Calculations on fluorine incorporated on the oxygen sublattice in Ba2Hf3O8 in C2/m, monoclinic (8j site at (0.09, 0.22, 0.89)) with r²SCAN with HSE06 band edges yield a number of singly occupied orbitals in the -1 charge state of 0.00.
Calculations on an antimony vacancy defect in 6H-perovskite Ba3MgSb2O9 with r²SCAN with HSE06 band edges yield a number of singly occupied orbitals in the +3 charge state of 2.
With r²SCAN with HSE06 band edges, we obtain for the selenium self-interstitial in Be2SeS in I-42d, tetragonal a number of singly occupied orbitals in the -2 charge state of 0.00.
With r²SCAN with HSE06 band edges, we obtain for the boron self-interstitial in MgB2C2 in Cmce, orthorhombic (remark: further charges may be stable) a number of singly occupied orbitals in the -1 charge state of 0.00 and a number of singly occupied orbitals in the -2 charge state of 1.
Calculations on phosphorus incorporated on the sulfur sublattice in RbKS in Pnma, orthorhombic with r²SCAN+rVV10 with HSE06 band edges yield a number of singly occupied orbitals in the +1 charge state of 2.
Calculations on Sn vacancy in In2SnO5 in Cmcm with r²SCAN with HSE06 band edges yield a number of singly occupied orbitals in the +4 charge state of 2 and a number of singly occupied orbitals in the +2 charge state of 2.
With r²SCAN with HSE06 band edges, we obtain for interstitial O in HfTiO4 in I41/a a number of singly occupied orbitals in the +2 charge state of 0.00, a number of singly occupied orbitals in the +1 charge state of 1, a number of singly occupied orbitals in the 0 charge state of 0.00 and a number of singly occupied orbitals in the -2 charge state of 0.00.
With r²SCAN with HSE06 band edges, we obtain for selenium incorporated on the phosphorus sublattice in gamma-MnP4 (position 4a, x/a = 0.2, y/b = 0.25, z/c = 0.44) (remark: further charges may be stable) a number of singly occupied orbitals in the -1 charge state of 2.
Calculations on Ni on V's site in LaV2O6(IO3) in Pbcm (site 4c at 0.47 0.25 0) with r²SCAN with HSE06 band edges yield a number of singly occupied orbitals in the +1 charge state of 2.
With r²SCAN with HSE06 band edges, we obtain for a hydrogen vacancy defect in Hg2P2O7·2H2O in P-1, triclinic (atomic position 2i: 0.42, 0.96, 0.25) a number of singly occupied orbitals in the +2 charge state of 1, a number of singly occupied orbitals in the +1 charge state of 0.00, a number of singly occupied orbitals in the 0 charge state of 1 and a number of singly occupied orbitals in the -1 charge state of 0.00.
With r²SCAN with HSE06 band edges, we obtain for a nitrogen-on-aluminum antisite in Al11O15N in P1, triclinic (position 1a, x/a = 0.52, y/b = 0.24, z/c = 0.86) a number of singly occupied orbitals in the +2 charge state of 2.
With r²SCAN with HSE06 band edges, we obtain for Sn on As's site in FeSi4As4 in P1 (site 1a at 0.33 0.23 0.77) a number of singly occupied orbitals in the +1 charge state of 2.
Calculations on the molybdenum self-interstitial in Y6MoO12 in R-3, rhombohedral with r²SCAN with HSE06 band edges (remark: further charges may be stable) yield a number of singly occupied orbitals in the +2 charge state of 2.
With r²SCAN with HSE06 band edges, we obtain for the nitrogen self-interstitial in Ca4SiN4 in P21/c, monoclinic (remark: further charges may be stable) a number of singly occupied orbitals in the +3 charge state of 0.00.
With r²SCAN+rVV10 with HSE06 band edges, we obtain for a tellurium-on-molybdenum antisite in α-MoTe2 a number of singly occupied orbitals in the -2 charge state of 0.00.
With r²SCAN with HSE06 band edges, we obtain for vanadium incorporated on the molybdenum sublattice in MoO3 in Pna21, orthorhombic a number of singly occupied orbitals in the +3 charge state of 2.